Calculated properties

1. KAsSe2 in #9: r²SCAN+rVV10 density 3.73 g/cm³, energy above competing phases -16 meV/atom, cohesive energy 3.06 eV/atom
2. CeNiB4 in Cmmm: DFT-r2SCAN density 6.66 g/cm³, energy above competing phases 125 meV/atom, cohesive energy 6.05 eV/atom, states at Fermi level 0.53 per eV per atom
3. GdBO3 in #2: DFT-r2SCAN density 6.20 g/cm³, energy above competing phases 17 meV/atom, cohesive energy 7.04 eV/atom
4. UPtAs in Cc: DFT-r2SCAN density 13.17 g/cm³, energy above competing phases 36 meV/atom, cohesive energy 5.65 eV/atom, states at Fermi level 0.72 per eV per atom